Task: estimate the DFT (r2SCAN) result for the (211) surface of SrCaAlTaO6 (space group F-43m).
Answer: specific surface energy 1.70 J m-2

Task: estimate the DFT (r2SCAN) result for the (201) surface of LaBi2Cu3O3Se3 (space group Pmmn, No. 59).
Answer: specific surface energy 0.53 J m-2

Task: estimate the DFT (r2SCAN) result for the (110) surface of PtIn (space group C2/m).
Answer: specific surface energy 1.10 J m-2

Q: What does DFT (r2SCAN) give for the (112) surface of LaPd5Hg2 (space group I4/mmm, No. 139)?
A: The specific surface energy is 1.04 J m-2.